{"compound": "Sr6N2Te3", "space_group": "I4/mmm", "system": "300 K", "method": "r2SCAN+rVV10", "50% quantile of the κL-weighted phonon frequency distribution [cm^-1]": 54, "90% quantile of the κL-weighted phonon frequency distribution [cm^-1]": 295}
{"compound": "NaYS2O8", "space_group": "P2_1/m", "system": "300 K", "method": "r2SCAN meta-GGA", "50% quantile of the κL-weighted phonon frequency distribution [cm^-1]": 62, "90% quantile of the κL-weighted phonon frequency distribution [cm^-1]": 176}
{"compound": "ZrMgN2", "space_group": "R-3m", "system": "600 K", "method": "r2SCAN meta-GGA", "50% quantile of the κL-weighted phonon frequency distribution [cm^-1]": 121, "90% quantile of the κL-weighted phonon frequency distribution [cm^-1]": 346}
{"compound": "CrB-type VB", "space_group": "Cmcm", "system": "at 300 K", "method": "r2SCAN meta-GGA", "50% quantile of the κL-weighted phonon frequency distribution [cm^-1]": 174, "90% quantile of the κL-weighted phonon frequency distribution [cm^-1]": 272}